Computed values

1. reaction SiH(CH3)3* → SiH(CH3)2* + CH3* on Ir(111) precovered with 1.9 hfac per nm², 1.61 nm² cell, hfac: hexafluoroacetylacetonate: r²SCAN+rVV10//rev-vdW-DF2 (remark: the same calculation in rev-vdW-DF2 missed its lab check on clean surfaces' barriers; the barrier may be too high, as the path starts above the reactants' lowest state; further bonds break past the saddle) reaction barrier measured from the adsorbed reactant 2.28 eV, ETS relative to the gas-phase reactant 1.13 eV